Mn at the Σ5 (310)[001] symmetric tilt grain boundary in fcc Rh, replacing Rh, 1.09 solute atoms per nm² by r²SCAN -> d_min(Mn-Rh) 2.69 Å, Bader charge qB of the Mn impurity 0.96 e, normal expansion relative to the clean grain boundary 0.01 Å, Mn impurity moment 4.09 Bohr magnetons
Al(SiCl3)Cl2 → Al(SiCl3)Cl + Cl (gas phase) by r2SCAN-D4//ωB97X-D3(BJ) (remark: not checked against measurements) -> BDE(0 K) 4.85 eV
NH2/H-terminated AlN(10-10), with one NH2 per surface Al and one H per surface N, reaction N-AlEt2* + H → N-AlEt* + C2H6 (ligand's removal by a hydrogen atom; following N-H* + AlEt3 → N-AlEt2* + C2H6; the grafted Al is bonded to one N and one NH2 of the surface), 0.93 nm² surface cell by r2SCAN+rVV10 -> TS distance between the H and C atoms that become bonded 1.49 Å, R(Al-C) in the transition-state geometry, bond broken 2.20 Å, νi(TS), lower bound 1010 cm^-1
unsupported 5-cation-layer ZrO2 (111) slab cleaved from the monoclinic P21/c phase, under +1.5% biaxial strain, clean surfaces by r2SCAN+rVV10 (remark: not checked against measurements) -> average bond length in cation layer 1 from the surface (averaged over both surfaces) 2.119 Å, average bond length in cation layer 2 from the surface (averaged over both surfaces) 2.148 Å, average bond length in cation layer 3 from the surface (averaged over both surfaces) 2.149 Å